{"compound": "saddle point for the gas-phase AlH(CH3)2 + N2H4 → AlH(NH2NH)(CH3) + CH4 protonolysis reaction", "system": "on the singlet potential energy surface", "method": "ωB97X-D3(BJ)", "d(Al–C) of the breaking bond [Å]": 2.18, "bond order (Mayer) of the Al–C bond undergoing cleavage": 0.58, "d(H–N) of the breaking bond [Å]": 1.35, "bond order (Mayer) of the H–N bond undergoing cleavage": 0.38, "r(Al–N) for the bond being formed [Å]": 1.92, "Mayer bond order (MBO) of the Al–N bond being formed": 0.74}
{"compound": "gaseous AlMe3(thf)", "system": "thf: tetrahydrofuran", "method": "PBE0-D3(BJ)", "distance from the central Al to the ligand C atom [Å]": 1.984, "distance from the central Al to the ligand O atom [Å]": 1.991, "IAO atomic charge at the Al center [e]": 1.09, "Q_Bader of the central Al [e]": 2.36}
{"compound": "first-order saddle point along the gas-phase silylation pathway from AlH(CH3)2 + SiH4 to AlH(SiH3)(CH3) + CH4", "system": "on the singlet potential energy surface", "method": "ωB97X-D3(BJ)", "d(Al–C) of the breaking bond [Å]": 2.12, "bond order (Mayer) of the Al–C bond undergoing cleavage": 0.65, "d(H–Si) of the breaking bond [Å]": 1.89, "bond order (Mayer) of the H–Si bond undergoing cleavage": 0.37, "r(Al–Si) for the bond being formed [Å]": 2.61, "Mayer bond order (MBO) of the Al–Si bond being formed": 0.46}
{"compound": "gas-phase conversion of Al(CH3)2Cl to Al(SiHCl2)(CH3)Cl via silylation by SiH2Cl2 with release of CH4", "method": "ωB97X-D3(BJ)", "internuclear separation of the reacting Al–C bond in the first reactant [Å]": 1.94, "Al–C Mayer bond order in the first reactant (reacting bond)": 1.10, "Hirshfeld partial charge on the Al atom of the first reactant [e]": 0.58, "length of the reacting H–Si bond in the second reactant [Å]": 1.47, "Mayer bond order (MBO) of the reactive H–Si bond in the second reactant": 0.94}